DFT results

Calculations on Os3As4S2 (P21/c) with r²SCAN yield a volume of 17.0 Å³/atom. With the study of a defect (r2SCAN, against HSE06's band edges, with one trapped carrier's self-interaction removed), we obtain for the F interstitial in Si2(CN2)N2 (Aea2) a defect's formation energy in mid-gap, under the growth that favours it of 1.28 eV and a mid-gap cost of interstitial F from its element of -2.28 eV. Calculations on the (001) surface of MnPd5Cd4 (P2/m) with RPBE yield an adsorption energy of S by RPBE of -0.50 eV. With r²SCAN, we obtain for the (110) surface of NaLaTi2O6 (Pmn21) a surface energy of 1.16 J/m2. With r²SCAN, we obtain for the (010) surface of Cs2CuMnSe2S2 (Fdd2) a surface energy of 0.12 J/m2. With r2SCAN+rVV10, we obtain for AgBe2AlTe4 (I-4) a density of 5.30 g/cm³, an energy above competing phases of 30 meV/atom and a cohesive energy of 3.49 eV/atom. With the study of doping limits (r2SCAN+rVV10, against HSE06's band edges), we obtain for Sn2P2S6 (Pc) a p-type doping limit above the valence-band top of 0.26 eV and a n-type doping limit below the conduction-band bottom of 1.11 eV. Calculations on the (101) surface of NiRhPt2 (P4/mmm) with r²SCAN yield a surface energy of 2.04 J/m2. Calculations on RbBa7Lu4Bi4O24 (P-43m) with r²SCAN yield a shear modulus of 76 GPa and a Young's modulus of 188 GPa. Calculations on BaSc6In7Te14 (R-3) (compare: mixture) with LDA against the same mixture relaxed again yield an energy in LDA above the mixture of its competing phases of 43 meV per atom. With r2SCAN+rVV10, we obtain for PbSc2S4 (Fd-3m) a density of 4.11 g/cm³, an energy above competing phases of 94 meV/atom and a cohesive energy of 5.08 eV/atom. Experiment gives PbSc2S4 (orthorhombic) a density of 4.711 g/cm³ (X-ray density). With r2SCAN+rVV10, we obtain for Y9RhTe8 (R-3) a density of 6.15 g/cm³, an energy above competing phases of 1 meV/atom, a cohesive energy of 5.12 eV/atom and a states at Fermi level of 0.44 per eV per atom. With r²SCAN, we obtain for InO (I4/mmm) a volume of 18.2 Å³/atom. With r2SCAN+rVV10, we obtain for the (10-10) surface of K2Sr14Ge3Te9 (R3) a surface energy of 0.61 J/m2. With r²SCAN, we obtain for RuTaO5 (P2/m) a density of 7.30 g/cm³, an energy above competing phases of 56 meV/atom and a cohesive energy of 6.07 eV/atom. Calculations on Li15MnO8 (Pm) with r²SCAN yield a density of 2.35 g/cm³, an energy above competing phases of 209 meV/atom and a cohesive energy of 3.80 eV/atom.